Computed values

Task: estimate the DFT (PBEsol) result for SrAg3Al2 [P6/mmm] (+3% uniaxial strain along [0001], other dimensions held).
Answer: theoretical band gap 0.0 eV

Task: estimate the SOGGA11-X result for ordered MgPbSTe₀.₅Se₀.₅ [Pm].
Answer: theoretical lowest direct band-gap energy E_dir 3.727 eV and median of the optical transition energies 6.591 eV

Q: What does hybrid DFT (HSE06) give for AuGe₄ [Ccce] (ε_biax = +2.4% in the (010) plane)?
A: The average volume per atom is 19 Å3/atom.

Q: What does DFT (r2SCAN) give for Sc₃GaAl₂N₆ [Cm] (-1.6% axial strain in the [001] direction)?
A: The harmonic average of the effective mass of holes over crystal directions is 0.616 m0, the E(ε) − E(0) is 2.653 meV/atom and the uniaxial stress (tension positive) is -4.115 GPa.

Task: estimate the DFT (r2SCAN) result for NiAgCuAl [Pmmm] (ε_biax = +1% in the (001) plane).
Answer: lattice parameter along the a axis 3.552 Å, unit-cell parameter b 3.821 Å, c-axis length 3.908 Å, density ρ 8.049 g/cm³, nearest-neighbor distance averaged over all atoms 2.608 Å and shortest center-to-vertex distance in the Ni coordination polyhedron 2.608 Å

Q: What does DFT (PBEsol) give for WCuNi₆ [P4/mmm]?
A: The ΔH_f is -0.1 eV atom⁻¹.

Task: estimate the DFT (PBEsol) result for Sr₃MnO [Pm3̄m].
Answer: net magnetic moment μ 0.8 μB per atom

Task: estimate the hybrid DFT (HSE06) result for wurtzite AlN [P63mc] (+1.12% shear strain between [11-20] and [1-100]).
Answer: electron band mass 0.30 m0

Q: What does DFT (PBEsol) give for Yb₄SiSe₃ [Fmmm]?
A: The average volume per atom is 23 Å3/atom.

Q: What does WC give for ordered CuIn₀.₅Al₀.₅Se₂ [Aem2] (remark: doubtful: it includes the strain energy of another functional's geometry)?
A: The ΔE vs. I4̄2m order is 30.45 meV/atom.

Q: What does MACE-MPA-0 (machine-learned potential) give for ZrMnIrSn [F-43m] (on the lattice of TiMnIrSn)?
A: The VRH shear modulus G is 51.66 GPa, the Young's modulus E in the Hill approximation is 145.2 GPa, the C11 is 267.7 GPa, the C12 is 249.6 GPa, the C44 is 132.1 GPa and the Poisson's ratio (Hill) is 0.405.

Q: What does DFT (r2SCAN) give for PbCd₂SeTe₂ [P3m1] (under 2 GPa pressure)?
A: The average volume per atom is 35 Å3/atom.

Task: estimate the DFT-LDA result for CsSnF3 [R3c] (remark: doubtful: it includes the strain energy of another functional's geometry).
Answer: ΔH_f -2.6 eV atom⁻¹

Q: What does v2-sregTM give for Mg₂Hf₂Sc [I4/mmm] (using the Mg₂Hf₂Ti cell parameters)?
A: The average DOS within approximately ±0.2 eV of the Fermi level is 1.018 states/eV per atom.

Task: estimate the hybrid DFT (HSE06) result for ScTi₃Bi₂P₂ [P6̄m2] (ordering with P3m1 symmetry, 28% of pairs unlike) (remark: doubtful: a label or description may not fit the structure that was computed).
Answer: average DOS within approximately ±0.4 eV of the Fermi level 0.484 states/eV per atom

Task: estimate the DFT (PBEsol) result for SmScSi [I4/mmm] (+2.4% biaxial strain parallel to (100), zero out-of-plane strain).
Answer: nearest-neighbor distance averaged over all atoms 2.967 Å, shortest center-to-vertex distance in the Sm coordination polyhedron 3.167 Å and longest Sm–neighbour distance in the first coordination sphere 3.861 Å